Calculated properties

Formula; System; Theory; Remark; Result
zircon (ZrSiO4); defect pair of an O-site vacancy and H in an interstitial position, charge 0, spin 1/2, about Cs symmetry, nucleus: Si with 1 H at 1.47 Å and 3 O at 1.61 to 1.62 Å, 3.2 Å from the atom with the most spin; HSE06; "this charge is never the stable one; the isotropic part lacks core polarization"; "A_iso(²⁹Si) -226 MHz; ²⁹Si anisotropic hyperfine parameter b (with A∥ = a + 2b) -5.86 MHz"
pristine Co(0001); ordered monolayer of the phosphonic acid C18H39O3P (R-PO(OH)2 → RPO3* + H2, R = octadecyl), packing density 3.17 molecules/nm², 1 per supercell; rev-vdW-DF2; "this kind of calculation missed its lab check; such changes were mostly too negative"; work function change upon coating -1.44 eV
gaseous i-C3F7CN; name: heptafluoroisobutyronitrile; binary-encounter-Bethe (BEB) theory on G0W0 levels//ωB97X-D3(BJ); not checked against measurements; "Maxwellian electron-impact ionization rate coefficient at Te = 2 eV 3.3e-17 m³/s; Maxwellian electron-impact ionization rate coefficient at Te = 3 eV 5.6e-16 m³/s; Maxwellian electron-impact ionization rate coefficient at Te = 5 eV 6.7e-15 m³/s; Maxwellian electron-impact ionization rate coefficient at Te = 10 eV 5.7e-14 m³/s"
amorphous In-Ga-O with In:Ga = 3:1; "In atom (bonded to 5 O; 3.93 Å from the defect) at an O vacancy with one H 3.6 Å away (charge -1; as H on metal; the missing O was bonded to 3 In and 1 Ga; the metals nearest to the vacant site are Ga at 1.3 Å, In at 1.7 Å, In at 2.6 Å, In at 2.6 Å and In at 3.7 Å)"; r2SCAN; "such values missed their lab check, which had only other elements; a learned potential made the glass; metals trap two of the electrons, and in HSE06 such forms are almost never as stable as charge +1"; "C_Q (e²qQ/h) of ¹¹⁵In -153 MHz; EFG asymmetry parameter η 0.26"